- Sr2PtIrO6 [C2/m], (31-1) surface, ending in O over O, O and Sr, from the bulk band edges: r²SCAN E_vac − E_CBM 4.4 eV
- YSr5Se6 [#12], (131) slab, outermost layer Se, subsurface Sr5YSe4: r2SCAN+rVV10 isotropic surface stress f (tensile positive) 0.8 N/m
- zircon-type HfSiO4, Y(Hf)–N(O): HSE (remark: N_O–Y_Hf(+4) may not be converged; the host may rearrange around N_O–Y_Hf(+4); N_O(+5) may not be converged; the host may rearrange around N_O(+5)) association energy for N(O)^5+ + Y(Hf)^1- ⇌ (N(O)–Y(Hf))^4+ (isolated defects minus complex) 1.72 eV
- Ag2TeS3 [#36], (010) slab, outermost layer S, subsurface Te and Ag2S2, from the bulk band edges: r2SCAN+rVV10 E_vac − E_VBM 5.4 eV
- TiTa3C4 [Pm-3m], neutral C vacancy, site 3d at 0.5 0 0, C-rich: r²SCAN E_f (unrelaxed) 1.29 eV, change in total magnetic moment 0.0 Bohr magnetons
- TiAl1−xGax (x = 0.25) [#123], disordered solid solution: r²SCAN formation enthalpy -0.5 eV per atom
- polar orthorhombic HfO2, O vacancy diffusion, q = +2: CCSD(T) embedded in RPA+ (remark: not checked against measurements) activation barrier for one jump of 2.65 Å (third-shortest jump length) 0.78 eV
- BaYCuSe3 [Cmcm], (011) surface, ending in Cu over Se, from the bulk band edges: r2SCAN+rVV10 E_vac − E_CBM 4.1 eV